Calculated properties

| Compound | Space group | System | Theory | κ$_L$ along a in a single 100 nm grain [W m⁻¹ K⁻¹] | Lattice thermal conductivity along the b axis within a single 100 nm grain [W m⁻¹ K⁻¹] | Intragranular κ$_{lat}$ along the c axis (grain size 100 nm) [W m⁻¹ K⁻¹] |
|---|---|---|---|---|---|---|
| monoclinic MgSb$_2$Se$_4$ | C2/m, no. 12 | for T = 300 K | r²SCAN+rVV10 | 1.1 | 3.0 | 0.69 |
| HfSnS3 | Pnma | at 300 K | r²SCAN+rVV10 | 0.62 | 3.5 | 0.50 |
| PdGaF6 | P-1 | at 300 K | DFT-r2SCAN | 6.7 | 5.5 | 8.3 |
| ilmenite LiNbO$_3$ | - | for T = 300 K | DFT-r2SCAN | 2.8 | 2.8 | 2.0 |
| tetragonal Sr$_2$Cu$_3$O$_4$Br$_2$ | I4/mmm, no. 139 | for T = 600 K | DFT-r2SCAN | 2.2 | 2.2 | 0.53 |
| trigonal SrCaAg$_2$P$_2$ | P$\bar{3}$m1, no. 164 | for T = 300 K | DFT-r2SCAN | 2.4 | 2.4 | 1.4 |
| rhombohedral NaScS$_2$ | R$\bar{3}$m, no. 166 | for T = 300 K | DFT-r2SCAN | 6.7 | 6.7 | 2.3 |
| BiAsSe | Pnma | at 600 K | r²SCAN+rVV10 | 0.67 | 1.8 | 0.44 |
| ZnFeTi(PO4)3 | R3c | at 300 K | r²SCAN+U | 1.8 | 1.8 | 1.5 |
| CaSe2 | I4/mcm | at 300 K | DFT-r2SCAN | 2.7 | 2.7 | 2.1 |
| hexagonal Rb$_2$GeSi$_3$O$_9$ | P6$_3$/m, no. 176 | for T = 300 K | DFT-r2SCAN | 2.5 | 2.5 | 4.2 |
| orthorhombic Mn$_2$GeO$_4$ | Pnma, no. 62 | for T = 300 K | r²SCAN+U | 1.8 | 3.5 | 3.2 |
| monoclinic Na$_2$ZnGeO$_4$ | Pc, no. 7 | for T = 300 K | DFT-r2SCAN | 4.4 | 3.2 | 4.7 |
| moskvinite KNa$_2$YSi$_6$O$_{15}$ | - | for T = 300 K | DFT-r2SCAN | 1.6 | 1.4 | 1.2 |
| monoclinic BaSn$_3$S$_6$ | P2$_1$/m, no. 11 | for T = 300 K | r²SCAN+rVV10 | 0.67 | 1.4 | 0.79 |
| triclinic NaLuP$_2$S$_6$ | P$\bar{1}$, no. 2 | for T = 300 K | DFT-r2SCAN | 0.59 | 0.60 | 0.54 |
| strontium yttrium uranium phosphide Sr3Y2UP6 | C2/m | at 600 K | r²SCAN+rVV10 | 3.0 | 2.8 | 2.7 |
| triclinic FeSc$_2$SnO$_6$ | P1, no. 1 | for T = 300 K | r²SCAN+U | 5.5 | 5.3 | 5.1 |
| rhombohedral CeCr(BO$_3$)$_2$ | R$\bar{3}$, no. 148 | for T = 600 K | r²SCAN+U | 3.3 | 3.3 | 1.9 |
| ZnNiGeO4 | P4122 | at 600 K | r²SCAN+U | 5.4 | 5.4 | 5.8 |
| CuCoPdO4 | Imma | at 600 K | r²SCAN+U | 5.6 | 6.0 | 5.3 |
| tetragonal Ba$_2$HfTiO$_6$ | P4mm, no. 99 | for T = 300 K | DFT-r2SCAN | 4.8 | 4.8 | 4.6 |
| monoclinic BaCr(PO$_4$)$_2$ | C2/m, no. 12 | for T = 600 K | r²SCAN+U | 1.5 | 2.4 | 0.97 |
| tetragonal BaMg$_2$V$_2$O$_8$ | I4$_1$/acd, no. 142 | for T = 600 K | DFT-r2SCAN | 1.5 | 1.5 | 2.3 |